* CsYHgSe3 [#63]: r2SCAN+rVV10 magnetic moment 0.00 μ_B/atom
* FeAl3O6 [#148]: r2SCAN+U shear modulus 138 GPa, elastic modulus 349 GPa
* 1T-zirconium(IV) selenide: r2SCAN+D4 magnetic moment 0.00 μ_B/atom
* orthorhombic perovskite potassium calcium trichloride: r2SCAN+rVV10 mass per unit volume 2.21 g cm⁻³, energy relative to the most stable decomposition products -13 meV per atom, cohesive energy (E_coh) 4.04 eV/atom [lab value: density = 2.155 g/cm³ (chlorocalcite, X-ray cell)]